Calculated properties

| Compound | Symmetry | Method | Result |
|---|---|---|---|
| Hf6GeSb2 | P-62m | DFT-r2SCAN | shortest Hf–Ge distance 2.67 Å; shortest Hf–Sb distance 2.88 Å |
| Rb3Pa2PuO9 | P-3m1 | DFT-r2SCAN | m_e* 26.00 m_0 |
| UOBr3 | P42/mnm | r²SCAN+rVV10 | average net Bader charge per U atom 2.53 e; average net Bader charge per O atom -1.08 e; average net Bader charge per Br atom -0.49 e |
| Ti2Cu3 | P4/nmm | DFT-r2SCAN | position of the reflectivity dip 400 nm; reflectance at the local minimum of the reflection spectrum 43 % |